Compound, Case, Method, Remark, Ti 2p3/2 relative binding energy (substrate line set to zero) [eV]
bare anatase TiO2(101), "surface Ti atom (bonded to 5 O, and to Cl of the adsorbate; 0.8 Å below the adsorbate-free surface's top heavy atom; one of 2 alike) beside intact adsorbed MoOCl4, coverage 0.86 per nm²", HSE06 ΔSCF on r2SCAN+rVV10 geometries, "its lab check passed, but had no case like this; partly dissociated, with a bond stretched by over 18%; at best metastable, as a reacted form is lower; less sure for a transition metal in a compound", -0.15